According to HSE, Fe5Co3Pt8 in Pm has a density of states within about 0.4 eV of the Fermi energy of 0.292 states/eV per atom, a near-E_F spin polarization of -32.11 % and a largest local spin magnetic moment μ_spin of 3.645 Bohr magnetons.
At the GGA-PBEsol level, V_Ni[0] (site 3 of 4) in intermetallic TaFe2Ni9 in P4/mmm (48 atoms per supercell) shows a density of states within about 0.4 eV of the Fermi energy of 0.753 states/eV per atom, a near-E_F spin polarization of -41.81 %, a total spin moment m_s of the cell of 37.68 Bohr magnetons and a largest local spin magnetic moment μ_spin of 3.046 Bohr magnetons.
According to r2SCAN+rVV10, V_Mg[0] (site 2 of 5) in intermetallic Mg14AgIn in P4/mmm (32 atoms per supercell) has a density of states within about 0.4 eV of the Fermi energy of 0.414 states/eV per atom.
At the MS2 level, Ti8Al15Ge (titanium aluminum germanide) in C2 shows a density of states within about 0.4 eV of the Fermi energy of 0.450 states/eV per atom.
At the TM level, Gd_Nb in niobium monoxide (NbO) in Pm-3m (sublattice concentration 1/12) shows a density of states within about 0.4 eV of the Fermi energy of 0.345 states/eV per atom, a near-E_F spin polarization of -2.25 %, a total spin moment m_s of the cell of 6.96 Bohr magnetons and a largest local spin magnetic moment μ_spin of 6.758 Bohr magnetons.
According to WC, intermetallic Rh3Cu4 in I4/mmm has a density of states within about 0.4 eV of the Fermi energy of 1.011 states/eV per atom.
According to r²SCAN, Mn_Mg in intermetallic Mg3Pd2AuGa3 in P-62m (sublattice concentration 1/9) has a density of states within about 0.4 eV of the Fermi energy of 0.302 states/eV per atom, a near-E_F spin polarization of -0.76 %, a total spin moment m_s of the cell of 4.282 Bohr magnetons and a largest local spin magnetic moment μ_spin of 4.253 Bohr magnetons.
At the r²SCAN level, Cd_Cu (site 1 of 2) in As1 Cu3 S3 Se1 in Cm (sublattice concentration 1/12) shows a density of states within about 0.4 eV of the Fermi energy of 0.253 states/eV per atom.
At the r2SCAN+rVV10 level, Mn_Ti (site 1 of 4) in ordered Hf0.5Ti0.5C in R3m (x_Mn = 25%) shows a density of states within about 0.4 eV of the Fermi energy of 0.145 states/eV per atom, a near-E_F spin polarization of 0.93 %, a total spin moment m_s of the cell of 2.749 Bohr magnetons and a largest local spin magnetic moment μ_spin of 2.777 Bohr magnetons.
According to r2SCAN+rVV10, Al substituting for Mn in Ag4Mn3Te8 in R-3m (1 in 6) has a density of states within about 0.4 eV of the Fermi energy of 0.444 states/eV per atom, a near-E_F spin polarization of 45.38 %, a total spin moment m_s of the cell of 18.25 Bohr magnetons and a largest local spin magnetic moment μ_spin of 4.167 Bohr magnetons.
At the HSE level, Si_Rh in intermetallic NbRh3 in Pm-3m (x_Si = 16.7%) shows a density of states within about 0.4 eV of the Fermi energy of 0.654 states/eV per atom.
At the HSE level, a vanadium substitutional on W in intermetallic WCr in Pm-3m (x_V = 25%) shows a density of states within about 0.4 eV of the Fermi energy of 0.437 states/eV per atom.